the wet-etch step in which aqueous OH⁻ breaks the Ge-O bond of the SiGe oxide model Ge(OH)2F-OSiH3 (3 further explicit waters, etchant at 1 mol/L, associative path) was studied in ωB97M-V/SMD//B3LYP-D4 (remark: this method missed its lab check; no saddle was found, so a constrained structure stands in for it), where its electronic energy of the Ge–O bond-forming first transition state with respect to the separated reactants equals -89.4 kJ mol⁻¹.